According to MS0, W5Ag3 (#35) has a density of states within about 0.2 eV of the Fermi level of 0.570 states/eV per atom. At the r²SCAN+rVV10 level, BaBiF6 (#166) (at 4 GPa) shows a density of states within about 0.2 eV of the Fermi level of 0.416 states/eV per atom. At the HSE03 level, SrYMg4Pt2 (#38) (+2% uniaxial strain along [100]) shows a density of states within about 0.2 eV of the Fermi level of 0.471 states/eV per atom. According to AM05, MgHf2B6 (#191) has a density of states within about 0.2 eV of the Fermi level of 0.163 states/eV per atom.